{"compound": "SrMg2Sb2O8", "space_group": "R-3, No. 148", "method": "MACE-MPA-0 (machine-learned potential)", "bulk modulus K [GPa]": 40}
{"compound": "Hf3Pd", "space_group": "Pm-3n, No. 223", "method": "r2SCAN", "bulk modulus K [GPa]": 136}
{"compound": "PbZnSbF", "space_group": "P4/nmm, No. 129", "method": "SevenNet-0 (machine-learned potential)", "bulk modulus K [GPa]": 44}
{"compound": "MnFe14Si", "space_group": "Cmmm, No. 65", "method": "PET-OMat-S (machine-learned potential)", "bulk modulus K [GPa]": 148}
{"compound": "Cs2Rb2NiPdSe4", "space_group": "Pmm2", "method": "PET-OMat-S (machine-learned potential)", "bulk modulus K [GPa]": 26}
{"compound": "LaCoNb2O7Br", "space_group": "P4/mmm, No. 123", "method": "PET-OMat-S (machine-learned potential)", "bulk modulus K [GPa]": 132}
{"compound": "CsZn2I5", "space_group": "C2, No. 5", "method": "PET-OMat-S (machine-learned potential)", "bulk modulus K [GPa]": 5}
{"compound": "YPdP", "space_group": "P-6m2, No. 187", "method": "PBEsol", "bulk modulus K [GPa]": 126}
{"compound": "Cs2NaP", "space_group": "P6_3/mmc, No. 194", "method": "LDA", "remark": "doubtful: it relaxed to a cell whose proportions differ from the given one's by over 8%", "bulk modulus K [GPa]": 17}
{"compound": "Cu5Ag5Sn2", "space_group": "Pmmm", "method": "SevenNet-0 (machine-learned potential)", "bulk modulus K [GPa]": 91}
{"compound": "Sc2RuCu", "space_group": "Fm-3m, No. 225", "method": "PET-OMAD-S (machine-learned potential)", "bulk modulus K [GPa]": 119}
{"compound": "V3Co2Pt", "space_group": "P4/mmm, No. 123", "system": "on the lattice of V3Rh2Pt", "method": "MACE-MPA-0 (machine-learned potential)", "bulk modulus K [GPa]": 137}
{"compound": "Zr12ScAl5N6", "space_group": "P-62m, No. 189", "method": "PET-OMat-S (machine-learned potential)", "bulk modulus K [GPa]": 121}
{"compound": "Mg2CuAlS4", "space_group": "I-42m, No. 121", "method": "r2SCAN", "bulk modulus K [GPa]": 72}
{"compound": "Cs3SO4F", "space_group": "P-43m, No. 215", "method": "r2SCAN", "bulk modulus K [GPa]": 27}
{"compound": "LiPbBr3", "space_group": "Pm-3m, No. 221", "method": "HSE06", "bulk modulus K [GPa]": 20}
{"compound": "Mg3Cd2BeSe6", "space_group": "P3m1", "method": "SG4", "bulk modulus K [GPa]": 52}
{"compound": "Cu", "method": "PET-MAD-S 1.6 (machine-learned potential)", "bulk modulus K [GPa]": 132, "measured": "bulk modulus = 139 GPa (extrapolated to 0 K)"}
{"compound": "Ba2FeNi3P8", "space_group": "P-4m2, No. 115", "method": "SevenNet-l3i5 (machine-learned potential)", "bulk modulus K [GPa]": 93}
{"compound": "PbI2", "space_group": "Pnma, No. 62", "method": "PBEsol", "bulk modulus K [GPa]": 10, "measured": "PbI2 (P-3m1): bulk modulus = 15.3 GPa"}
{"compound": "CdHg2Zn2Se5", "space_group": "R3m, No. 160", "method": "PBEsol", "bulk modulus K [GPa]": 55}
{"compound": "CaAgSb", "space_group": "P-6m2, No. 187", "method": "PET-MAD-S 1.6 (machine-learned potential)", "bulk modulus K [GPa]": 45}
{"compound": "TiGeO4", "space_group": "I-4, No. 82", "method": "vdW-DF2", "bulk modulus K [GPa]": 11}
{"compound": "Pd5Ga", "space_group": "Pmmn, No. 59", "method": "PBEsol", "bulk modulus K [GPa]": 196}